Calculated properties

DFT (r2SCAN) run on fcc copper, (110) biaxial strain, ε = +0.5% finished: density = 9.180 g/cm^3, mean nearest-neighbour distance = 2.518 Å, distance from copper to the closest atom in its first coordination shell = 2.518 Å, maximum first-shell Cu–neighbour separation r_max = 2.541 Å, lattice strain perpendicular to the (110) planes = -0.389 %; vs observed: unstrained Cu (fcc, Fm-3m): density 8.93 g/cm³
hybrid DFT (HSE06) run on Br1 H1 O1 Pb1 (space group P63mc) finished: density = 6.162 g/cm^3, mean nearest-neighbour distance = 1.841 Å, lattice parameter a = 4.228 Å, c-axis lattice parameter = 10.59 Å, mean Pb-site bond distance (CN = 3) = 2.522 Å; vs observed: Br1 H1 O1 Pb1 (rhombic (laurionite-type, bromolaurionite), Pnma): density 6.721 g/cm³ (single crystal, 292 K, printed as specific gravity)